First-principles data

ordered Sn₀.₂₅Ge₀.₇₅ (R3m), substitutional B on the Ge site (next to 1 Ge and 3 Sn), 1 in every 21 substituted | GGA-PBEsol | substitution energy E_sub: 0.77 eV
Sc₄AlInN₆ (C2), substitutional C on the N site (site 1 of 3), 1 in every 24 substituted | GGA-PBE | substitution energy E_sub: 3.62 eV
In₂Ga₂SSe₃ (P3m1), substitutional Si on the Ga site (next to 1 In and 3 Se), +1% biaxial strain in the (0001) plane (indexed on the ordered cell), 1 in 8 | PBE+D3(BJ) (remark: doubtful) | substitution energy E_sub: 1.55 eV
CdZnSnO₄ (Pmma), substitutional Ga on the Sn site, 1 in every 4 substituted | GGA-PBE | substitution energy E_sub: 1.39 eV
NbNi3 (Pmmn), Ta substituting for Nb, 1 in 8 | optB88-vdW (remark: doubtful: it includes the strain energy of another functional's geometry) | substitution energy E_sub: -0.19 eV
Al₂InGaTeSe₃, substitutional Pb on the Al site (next to 1 Ga and 3 Se) in a sheet, 1 in every 8 substituted | DFT-LDA | substitution energy E_sub: 1.86 eV
HfSSe (P-6m2), Cl substituting for Se, 1 in 8 | MACE-MPA-0 (machine-learned potential) (remark: doubtful: it includes the strain energy of another functional's geometry) | substitution energy E_sub: -0.96 eV
GaSn (I4̄m2), substitutional Zn on the Sn site, 1 in every 16 substituted | GGA-PBE | substitution energy E_sub: 0.37 eV
InCu₃O₂ (R3̄m), substitutional F on the O site, 1 in every 8 substituted | GGA-PBEsol | substitution energy E_sub: -0.38 eV
HfSiC₂ (P6₃mc), substitutional Sb on the Si site, +0.8% biaxial strain in the (0001) plane (indexed on the ordered cell), 1 in 8 | r²SCAN | substitution energy E_sub: 2.51 eV
zinc-blende BP, substitutional S on the P site, 1 in every 27 substituted | DFT-LDA (remark: doubtful) | substitution energy E_sub: 1.35 eV
CdSn₂O₃ (C2/m), substitutional N on the O site (next to 1 Cd and 3 Sn), 1 in every 18 substituted | PBE+D3(BJ) | substitution energy E_sub: 3.58 eV
Mo₄AlS₈ (I4̄m2), substitutional Br on the S site (3-fold site), 1 in every 16 substituted | PET-OMat-S (machine-learned potential) | substitution energy E_sub: 0.96 eV
ordered Ta₀.₇₅Nb₀.₂₅C (Pm3̄m), substitutional vanadium on the Nb site, 1 in every 4 substituted | GGA-PBE | substitution energy E_sub: 0.46 eV
NaZnSb (P4/nmm), Cu substituting for Zn, 1 in 8 | GGA-PBEsol | substitution energy E_sub: 0.16 eV
15R-SiC, substitutional N on the C site (site 1 of 5), 1 in every 20 substituted | PET-OMAD-S (machine-learned potential) | substitution energy E_sub: -1.45 eV
ordered WSe₀.₅Te₁.₅ (P3m1), substitutional I on the Te site (site 3 of 3), 1 in every 12 substituted | DFT-LDA (remark: doubtful: it includes the strain energy of another functional's geometry) | substitution energy E_sub: 0.34 eV
B₅P₃As₂ (Imm2), substitutional Ge on the P site (site 2 of 2), 1 in every 9 substituted | PET-MAD-S 1.6 (machine-learned potential) | substitution energy E_sub: 2.13 eV
Bi₃SbSeTe₅ (P1), substitutional Pb on the Sb site, 1 in every 4 substituted | r²SCAN+rVV10 | substitution energy E_sub: -0.30 eV
BiSeI (Pnma), substitutional Sb on the Bi site, 1 in every 8 substituted | DFT-LDA (remark: doubtful: it includes the strain energy of another functional's geometry) | substitution energy E_sub: 0.27 eV
Ge3Hf3N8 (P-6), Al substituting for Ge, 1 in 6 | GGA-PBE | substitution energy E_sub: -1.16 eV
ordered AlP₀.₅As₀.₅ (R3m), substitutional S on the As site, +1.5% biaxial strain in the (0001) plane (cubic {111}), 1 in 7 substituted | r²SCAN+D3(BJ) (remark: doubtful: it includes the strain energy of another functional's geometry) | substitution energy E_sub: 0.15 eV
InGa₅As₆ (P3m1), substitutional Ge on the Ga site (site 2 of 5), 1 in every 20 substituted | revPBE+D3(BJ) (remark: doubtful: it includes the strain energy of another functional's geometry) | substitution energy E_sub: 1.06 eV
NbN (P3̄m1), substitutional O on the N site, 1 in every 18 substituted | r²SCAN | substitution energy E_sub: -1.65 eV
Zr₂Ti₂CN₃ (R3̄m), substitutional F on the N site (next to 3 Ti and 3 Zr), 1 in every 12 substituted | DFT-LDA (remark: doubtful: it includes the strain energy of another functional's geometry) | substitution energy E_sub: 0.00 eV
C54-TiSi₂, substitutional Nb on the Ti site, 1 in every 12 substituted | GGA-PBEsol | substitution energy E_sub: -0.02 eV
ordered Ge₀.₅Sn₀.₅O₂ (Cmmm), substitutional Bi on the Ge site, 1 in every 4 substituted | r²SCAN | substitution energy E_sub: 3.20 eV
C15 Laves phase BaPd₂, substitutional Ag on the Pd site, 1 in every 16 substituted | PET-MAD-S 1.6 (machine-learned potential) | substitution energy E_sub: 0.56 eV
GaP, substitutional Ge on the P site, 1 in every 16 substituted | PET-OMat-S (machine-learned potential) | substitution energy E_sub: 1.44 eV
NbWSSe₃ (P3m1), substitutional As on the S site, 1 in every 4 substituted | PET-OMAD-S (machine-learned potential) (remark: doubtful: it includes the strain energy of another functional's geometry) | substitution energy E_sub: 1.52 eV
β-Ge₃N₄ (P6₃/m), substitutional C on the N site (site 2 of 2), 1 in every 16 substituted | MACE-MPA-0+D3(BJ) (machine-learned potential) | substitution energy E_sub: 2.50 eV
ScSbO₄ (I4̄), substitutional Cd on the Sc site, 1 in every 8 substituted | PET-OMat-S (machine-learned potential) | substitution energy E_sub: 7.38 eV